DFT results

| Crystal | Symmetry | Functional | Remark | Magnetic moment [μB per atom] |
|---|---|---|---|---|
| AlFeRh2 | Fm-3m | DFT-r2SCAN | - | 1.13 |
| Al5AgS8 | F-43m | r²SCAN+rVV10 | - | 0.00 |
| Al2CaO4 | P6_322 | DFT-HSE06 | - | 0.00 |
| Zr3HfN2 | P-3m1 | DFT-r2SCAN | the magnetic order is undecided | 0.13 |